Calculated properties

the gas-phase insertion W(CH3)6 + SiH2 → W(SiH2CH3)(CH3)5 / ωB97X-D3(BJ) / W···C separation in the product after cleavage of this bond: 3.58 angstrom / Mayer bond order of the broken W-C bond in the product: 0.04 / r_W–Si (new bond, product geometry): 2.52 angstrom / Mayer's bond order for the new tungsten-silicon bond in the reaction product: 0.95 / r_Si–C (new bond, product geometry): 1.89 angstrom / Mayer's bond order for the new silicon-carbon bond in the reaction product: 1.09
transition state of the gas-phase protolysis WH2Cp2 + PH3 → WH2(PH2)Cp + CpH, step 2 of the 2-step path with 2S+1 = 1 / ωB97X-D3(BJ) / d(W–C) for the bond broken by the reaction: 2.20 angstrom / Mayer bond order (MBO) of the W–C bond cleaved during the reaction: 1.78 / d(H–P) for the bond broken by the reaction: 2.40 angstrom / Mayer bond order (MBO) of the H–P bond cleaved during the reaction: 0.07 / d(W–P) for the bond formed by the reaction: 2.52 angstrom / MBO of the W–P bond that forms in the reaction: 1.02